First-principles data

According to r2SCAN+rVV10 with HSE06 band edges, a Tm(0001) [P63/mmc]/SrSi6N8(010) [Imm2] stack (remark: this method failed a lab check: a barrier's change between two metals on one substrate; 4f levels left out) has an E_c − E_F at the interface of 2.01 eV and an E_F − E_v at the interface of 2.44 eV. At the r2SCAN+rVV10 with HSE06 band edges level, the fluorite-structured BaF2(111)–Ga(010) interface shows an E_c − E_F at the interface of 3.25 eV. According to r2SCAN with HSE06 band edges, a VNi2/Ge(001) Schottky junction (remark: this method failed its lab check) has an E_c − E_F at the interface of 0.56 eV and an E_F − E_v at the interface of 0.09 eV. According to r2SCAN with HSE06 band edges, a V3Pt/O-terminated diamond(001) Schottky junction (remark: this method failed its lab check) has an E_c − E_F at the interface of 2.43 eV and an E_F − E_v at the interface of 2.87 eV. According to r2SCAN+rVV10 with HSE06 band edges, a MnPt(101) [P4/mmm]/MoS2(0001) [P63/mmc] stack (remark: this method failed a lab check: a barrier's change between two metals on one substrate) has an E_c − E_F at the interface of 0.63 eV and an E_F − E_v at the interface of 0.82 eV. At the r2SCAN with HSE06 band edges level, an YB2/α-Ga2O3(0001) Schottky junction (remark: this method failed its lab check) shows an E_c − E_F at the interface of -0.39 eV and an E_F − E_v at the interface of 5.01 eV. According to r2SCAN+rVV10 with HSE06 band edges, an AuSn(0001) [P63/mmc]/BN(0001) [P63/mmc] stack (remark: this method failed a lab check: a barrier's change between two metals on one substrate) has an E_c − E_F at the interface of 2.86 eV and an E_F − E_v at the interface of 2.66 eV. At the r2SCAN meta-GGA level, C_(Ge,Si) at the C49-TiSi2(010)/Si0.5Ge0.5(001) interface (1.62·10¹⁴ at./cm²) (remark: another sort of site lies lower; a lone dopant may differ; an idealized interface; this method failed its lab check) shows an electron SBH of 0.36 eV and a p-type SBH of 0.23 eV. According to r2SCAN with HSE06 band edges, a Ta3Au/α-Ga2O3(11-20) Schottky junction (remark: this method failed its lab check) has an E_c − E_F at the interface of 0.24 eV and an E_F − E_v at the interface of 4.39 eV. At the r2SCAN+rVV10 with HSE06 band edges level, monolayer SnS2 on Sn(100) (remark: this method failed a lab check: a barrier's change between two contacts, against spectra) shows an E_c − E_F at the interface of 0.213 eV and an E_F − E_v at the interface of 2.251 eV. According to r2SCAN with HSE06 band edges, Lu3Si5 on Ge(001) has an E_c − E_F at the interface of 0.19 eV and an E_F − E_v at the interface of 0.46 eV. At the r2SCAN with hybrid band edges level, amorphous HfO2 on SiGe (remark: a learned potential made the glass; this method failed its lab check) shows a ΔE_c (insulator relative to the semiconductor) of 1.973 eV and a ΔE_v (hole barrier) of 3.378 eV.